Calculated properties

## MnCoO₄ (No. 12)
HISS results
remark: doubtful: the k-points may have missed a band edge, or a crossing of bands
computed band gap: 3.17 eV

## Ca4IrCu (C2/c), (001) surface, 5.3 Å film
r2SCAN+D3(BJ)-ATM+SOC results
work function: 2.54 eV

## Ti₅Ru₆As (No. 71)
r2SCAN+D3(BJ) results
energy of formation: -0.78 eV per atom

## V₂Au₃ (No. 129)
DFT (r2SCAN) results
remark: doubtful
energy of formation: -0.08 eV per atom

## (100)-oriented SrCaAg surface (No. 107), 7.6 Å thick film
DFT (r2SCAN) results
mean distance to the nearest neighbour: 3.173 Å
distance between the film's outermost nuclei: 6.391 Å
shortest distance between two atoms: 3.032 Å

## (100)-oriented UAsTe surface (No. 129), 4.1 Å thick film
DFT (r2SCAN) results
remark: doubtful: the cell isn't fully relaxed
work function: 4.93 eV

## (101)-oriented Hf₅NbRu₄ surface (No. 123), 12.6 Å thick film
GAM results
density of states within about 0.2 eV of the Fermi level: 0.579 states/eV per atom

## Li₂MgMnF₆ (No. 146), Pb_Li (site 1 of 2), 1 in every 8 substituted
hybrid DFT (HSE06) results
computed widest gap near the Fermi level: 3.167 eV
computed gap between filled and empty levels: 1.979 eV
net spin moment of the cell: 19 μB
largest spin moment on one atom: 4.436 μB